{"formula": "non-crystalline SiO2 carrying 4.1 OH per nm² of surface", "case": "surface O atom (bonded to Si, and to Hf of the adsorbate; 0.5 Å below the adsorbate-free surface's top heavy atom; one of 2 alike) beside the adsorbed product of the step O-H* + O-HfCl3* → (O)2HfCl2* + HCl (earlier: HfCl4 binds at O-H and loses Cl as HCl), adsorbed at an areal density of 0.69/nm²", "xc": "HSE06 ΔSCF on r2SCAN+rVV10 geometries", "remark": "its lab check passed, but had no case like this; one small patch, and a learned potential made the glass; the surface is metastable, as it has a lower form; the product may have lower forms", "BE(O 1s) relative to E_vac of the surface prior to adsorption (single-line experimental calibration) [eV]": 537.58, "ΔBE(O 1s) vs. the substrate peak [eV]": -0.59}
{"formula": "hydroxylated monoclinic HfO2(-111) surface (2.3 terminal OH/nm², 2.3 bridging OH/nm²)", "case": "surface O atom (bonded to 2 Hf, and to Hf of the adsorbate; 0.6 Å below the adsorbate-free surface's top heavy atom) beside the adsorbed product of the step O-H* + (O)2Hf(NMe2)2* → (O)3Hf(NMe2)* + HNMe2 (earlier: Hf(NMe2)4 binds at O-H and loses NMe2 as HNMe2, then the grafted group loses NMe2 as HNMe2 to another O-H), adsorbed at an areal density of 0.76/nm²", "xc": "r2SCAN ΔSCF on r2SCAN+rVV10 geometries", "remark": "its lab check passed, but had no case like this; the product may have lower forms", "BE(O 1s) relative to E_vac of the surface prior to adsorption (single-line experimental calibration) [eV]": 535.17, "ΔBE(O 1s) vs. the substrate peak [eV]": -0.03, "O 1s initial-state shift vs. the substrate line [eV]": -0.13, "relaxation contribution to the O 1s chemical shift with respect to the substrate peak [eV]": 0.10}